## Ag₃PdZn₂Si₄ (silver palladium zinc silicide) (C2, No. 5)
rev-vdW-DF2 results
remark: doubtful: it includes the strain energy of another functional's geometry
energy of mixing ΔE_mix (reference states: Pd₂ZnSi₂ and Ag₂ZnSi₂, both in space group C2/m): -4.267 meV atom⁻¹

## AgPdZnSi₂ (silver palladium zinc silicide) (C2, No. 5)
rev-vdW-DF2 results
remark: doubtful: it includes the strain energy of another functional's geometry
energy of mixing ΔE_mix (reference states: Pd₂ZnSi₂ and Ag₂ZnSi₂, both in space group C2/m): 8.944 meV atom⁻¹